{"compound": "the gas-phase reaction Ti(vinyl)(OMe)3 → TiH(OMe)3 + C2H2", "method": "PBE0-D3(BJ)", "remark": "not checked against measurements", "HTS − H_reactants at 298 K, single step [kJ mol⁻¹]": 212.6, "single-step entropy of activation, ΔS‡, at 298 K and 1 bar [J/(mol K)]": -9}
{"compound": "reaction SiH₃I(g) + SiH₄(g) → Si₂H₆(g) + HI(g)", "method": "PW6B95-D3(BJ)//ωB97X-D3(BJ)", "remark": "not checked against measurements", "Δ‡H at 298 K (singlet PES, referenced to separated reactants) [kJ mol⁻¹]": 202.7}